DFT results

Compound  Case  Functional  Remark  Reaction energy ΔE of passivation by atom exchange with F2 molecules, for a Fermi level in the middle of the In0.5Ga0.5As band gap (ΔE < 0 if exothermic) [eV]  Passivation reaction energy (negative if exothermic) from 2 HF, releasing H2 (Fermi level at mid-gap of In0.5Ga0.5As) [eV]
near-interface As vacancy complexed with 2 F atoms at Al2O3/cation-terminated In0.5Ga0.5As(001)  2.0 Å into the In0.5Ga0.5As from interface 1, the upper cation-terminated (001) face of In0.5Ga0.5As against Al2O3  HISS  one site in one model; includes a wider rearrangement of the stack; not checked against measurements  -8.05  -1.97